| compound | functional | remark | 0 K thermochemical threshold energy [eV] |
|---|---|---|---|
| gas-phase ion-pair formation e⁻ + MoCpCl2 → MoCl2⁻ + Cp⁺ + e⁻ | PBE0-D3(BJ)//ωB97X-D3(BJ) | not checked against measurements | 9.61 |